Simulation summary

* slab model of the monoclinic Hf<sub>0.5</sub>Zr<sub>0.5</sub>O<sub>2</sub> (111) surface (P21/c, free-standing, 8 cation layers), 4 H<sub>2</sub>O adsorbed on each side of the slab per 49 Å² cell, alternating Hf and Zr cation planes: r²SCAN on r²SCAN+rVV10 geometries (remark: not checked against measurements) total energy referenced to the bulk monoclinic (P21/c) crystal and isolated H<sub>2</sub>O molecules at T = 0 K -37.1 meV per cation